First-principles data

1. SnSeS [P-3m1], on the lattice of MoSeS: PBE+D3(BJ) density of states within about 0.4 eV of the Fermi level 0.493 states/eV per atom
2. CoAl [R-3m], no spin: DFT-PBE density of states within about 0.4 eV of the Fermi level 1.019 states/eV per atom
3. WTe2 [Pmn21], -2.4% biaxial strain in the (001) plane: rev-vdW-DF2 density of states within about 0.4 eV of the Fermi level 0.257 states/eV per atom, energy relative to the unstrained cell 16.33 meV/atom, mean in-plane stress, positive in tension -4.422 GPa
4. W2VNbGe4Si4 [Pmmm], +2.25% shear strain between [010] and [100]: DFT-PBE density of states within about 0.4 eV of the Fermi level 0.317 states/eV per atom, energy relative to the unstrained cell 1.273 meV/atom, shear stress 1.477 GPa
5. Au2Ba3 [R-3], +2% biaxial strain in the (0001) plane: r2SCAN+SOC density of states within about 0.4 eV of the Fermi level 0.826 states/eV per atom
6. WTa2HfC4 [R3m], -3% biaxial strain in the (0001) plane: DFT-r2SCAN density of states within about 0.4 eV of the Fermi level 0.283 states/eV per atom, energy relative to the unstrained cell 43.47 meV/atom, mean in-plane stress, positive in tension -21.28 GPa
7. Sn3WO8 [Pmmm], -0.5% biaxial strain in the (100) plane: DFT-PBEsol (remark: doubtful) density of states within about 0.4 eV of the Fermi level 0.333 states/eV per atom
8. CuInO [C2/c]: DFT-r2SCAN (remark: doubtful: the average over energy may be far from the value at the Fermi level itself, and can even change the other way) density of states within about 0.4 eV of the Fermi level 0.182 states/eV per atom
9. Si2CGe [P3m1]: PBE+D3(BJ) density of states within about 0.4 eV of the Fermi level 0.191 states/eV per atom
10. Nb2ZrPb3O9 [P4/mmm], +1% biaxial strain in the (001) plane: LAK density of states within about 0.4 eV of the Fermi level 0.300 states/eV per atom
11. NbP2O6 [Pbca]: DFT-PBEsol density of states within about 0.4 eV of the Fermi level 0.297 states/eV per atom
12. Sr2Au3Sb3O8 [R32]: DFT-r2SCAN density of states within about 0.4 eV of the Fermi level 0.343 states/eV per atom
13. ζ-Fe2N-type W2C: DFT-PBEsol density of states within about 0.4 eV of the Fermi level 0.471 states/eV per atom
14. PtSnS4 [C2/m], at 3 GPa: DFT (LDA) density of states within about 0.4 eV of the Fermi level 0.289 states/eV per atom
15. filled skutterudite Fe4LaP12, +0.75% biaxial strain in the (001) plane: r2SCAN+rVV10 (remark: doubtful) density of states within about 0.4 eV of the Fermi level 0.291 states/eV per atom
16. Ti2SSe2Te [P-3m1]: PBE+D3(BJ) density of states within about 0.4 eV of the Fermi level 0.605 states/eV per atom
17. IrCuAl2 [Cmmm]: DFT (LDA) density of states within about 0.4 eV of the Fermi level 0.385 states/eV per atom
18. CoAuAg2 [Pmm2], spins alternating (100) planes: DFT (LDA) density of states within about 0.4 eV of the Fermi level 1.077 states/eV per atom, largest spin moment on one atom 1.600 μB
19. NbRu3O8 [Cmmm], -1% biaxial strain in the (100) plane: DFT-PBE density of states within about 0.4 eV of the Fermi level 0.538 states/eV per atom, energy relative to the unstrained cell 3.923 meV/atom, mean in-plane stress, positive in tension -5.791 GPa
20. SnPt3SSe7 [P3m1], +0.8% biaxial strain in the (0001) plane: PBE+D3(BJ) density of states within about 0.4 eV of the Fermi level 0.218 states/eV per atom, energy relative to the unstrained cell 1.373 meV/atom, mean in-plane stress, positive in tension 1.285 GPa
21. Pd2Mg2LiNaH6 [P-3m1]: revPBE density of states within about 0.4 eV of the Fermi level 0.126 states/eV per atom
22. NbMoV2O8 [Pmmm]: DFT-PBEsol density of states within about 0.4 eV of the Fermi level 0.543 states/eV per atom, spin polarisation near the Fermi level 54.45 %, largest spin moment on one atom 1.525 μB
23. NbInC2 [P3m1], P3m1 order with 12% unlike pairs: DFT-PBEsol density of states within about 0.4 eV of the Fermi level 0.444 states/eV per atom, energy relative to the P63mc order 45.68 meV/atom
24. PbSi11 [P3m1]: DFT (LDA) (remark: doubtful) density of states within about 0.4 eV of the Fermi level 0.086 states/eV per atom